Simulation summary

r2SCAN+rVV10 run on suspended 8-cation-layer-thick TiO2 membrane cut parallel to the (100) plane of anatase (I41/amd), 2×1 cell, with 10 H2O taken up on each face per 72 Å² cell (remark: not checked against measurements) finished: surface stress along the 7.55 Å cell edge (tensile positive) = 0.86 N/m, surface stress τ transverse to the 7.55 Å unit-cell edge (τ > 0 tensile) = 0.88 N/m, magnitude of the surface shear stress along the 7.55 Å cell edge = 0.10 N/m